First-principles data

## amorphous SiO2 with 4.1 OH per nm², reaction O-H* + TaCl5 → O-TaCl4* + HCl at a full inhibitor layer of (dimethylamino)trimethylsilane (bound by SiMe3(NMe2) + H* → SiC3H9* + C2H7N; 2.8 per nm²), less one molecule per cell,, 1.45 nm² cell
rev-vdW-DF2//r²SCAN+rVV10 results
remark: not checked against measurements; one patch of a glass that a learned potential made; the slab has a lower form
transition-state energy relative to the separated reactants: 0.18 eV
activation barrier from the adsorbed state: 0.80 eV
ΔETS = ETS(with inhibitor) − ETS(without inhibitor), best site on each surface: 0.46 eV
reaction energy with the products still adsorbed, referenced to the separated reactants: -0.30 eV
reaction energy between isolated reactants and isolated products: 0.04 eV